crystal	theory	remark	result
monolayer Sb2Te3 on VS2	r2SCAN+rVV10 with HSE06 band edges	this method failed a lab check: a barrier's change between two contacts, against spectra	n-type Schottky barrier height 0.506 eV; p-type Schottky barrier height 0.228 eV
Pd(111) on top of LiTaO3(10−10)	r2SCAN+rVV10 with HSE06 band edges	-	n-type Schottky barrier height 2.10 eV
Ni(111) on top of bixbyite-type In2O3(110)	r2SCAN+rVV10 with HSE06 band edges	-	n-type Schottky barrier height -0.128 eV
MoB2(01-12)/InN(10-10) Schottky contact	r2SCAN+rVV10 with HSE06 band edges	this method failed a lab check: a barrier's change between two metals on one substrate	n-type Schottky barrier height -0.771 eV; p-type Schottky barrier height 1.46 eV